Computed values

* W₂Zr₂C₃ in C2/m: PBE0 E_form -0.58 eV atom⁻¹
* Zr₂Mg₃S₅ in P6₃/mmc: r2SCAN E_form -1.71 eV atom⁻¹
* CsAlS4 in P4/ncc: r²SCAN+rVV10 E_form -0.91 eV atom⁻¹
* Sn₂Rb₂O₃ in I2₁3: r2SCAN E_form -1.57 eV atom⁻¹
* CuAg₂PS₄ in I4̄2m: HSE06 E_form -0.27 eV atom⁻¹
* Sc₃₂PdSe₃₂S₁₅ in Cm: r²SCANh E_form -2.05 eV atom⁻¹
* Hf2Ti2N3 in C2/m: r2SCAN E_form -1.77 eV atom⁻¹
* LuWO4Cl in P4/nmm: r2SCAN E_form -2.79 eV atom⁻¹
* MoHf₂Si₂ in P4/mbm: r2SCAN E_form -0.81 eV atom⁻¹
* Be₁₆Mg₇N₁₅ in C2/m: r2SCAN E_form -1.15 eV atom⁻¹
* NiIr in I41/amd: r2SCAN E_form -0.02 eV atom⁻¹
* TaTiHfC₂N in P6₃mc: r2SCAN E_form -1.26 eV atom⁻¹
* kahlenbergite (Al₁₁KO₁₇): r2SCAN E_form -3.25 eV atom⁻¹
* NiAs₂O₄ in P4₂/mbc: r²SCAN+U+rVV10 E_form -1.34 eV atom⁻¹
* Cs₃Ge₉Si₁₄ in Pm3̄: r2SCAN E_form -0.03 eV atom⁻¹
* BiRu₄Ti₂Sc in I4/mmm: PBEsol E_form -0.43 eV atom⁻¹
* InOBr in Pmmn: rev-vdW-DF2 E_form -1.31 eV atom⁻¹
* Ni₃Fe in C2/m: r2SCAN E_form -0.11 eV atom⁻¹
* ZrHf₂Ge₃Sb₂Te in P4/nmm: r²SCAN+rVV10 E_form -0.66 eV atom⁻¹
* Th₅Ge₃ in P6₃/mcm: r2SCAN E_form -0.65 eV atom⁻¹
* Zr₂PdZn₁₁Ba₁₂S₂₈ in Cm: HSEsol E_form -1.63 eV atom⁻¹
* InCdNaI₃Br in Pnma: r2SCAN E_form -0.95 eV atom⁻¹
* Ga₂Fe₅Sb₂ in P4₂/m: r2SCAN E_form 0.16 eV atom⁻¹
* ordered In₀.₂Al₀.₈N in P2₁: HSE06 E_form -1.18 eV atom⁻¹